Calculated properties

| Compound | Case | Method | Remark | net growth per cycle (GPC) of Rh at 200 °C [atoms/nm²] | net growth per cycle (GPC) of Rh at 300 °C [atoms/nm²] |
|---|---|---|---|---|---|
| thermal ALD of Rh on Rh(100) from [RhCl(CO)2]2, then NH3 | doses: 10 Pa for 2 s then 100 Pa for 10 s, with 5 s purges | a mean-field microkinetic model on r2SCAN+rVV10//rev-vdW-DF2 (worse than guessing on published processes) | this model missed its lab check; depends on steps whose barriers are unknown; the model has no sink for the precursor's carbon, so any that stays limits growth; saturation is unsure, as dense layers rebuild the surface; self-limited growth | 1.1 | 6.3 |